Computed values

| compound | space group | system | functional | remark | direction-averaged hole mass m_h (harmonic mean) [m_0] |
|---|---|---|---|---|---|
| Cl3CoIMn | P1, triclinic | - | DFT (PBEsol) | not the ground state; doubtful | 5.939 |
| C12H4F4Cl2Se2 | P-1, triclinic | -1.5% strain applied along the [010] axis | rVV10 | doubtful | 1.090 |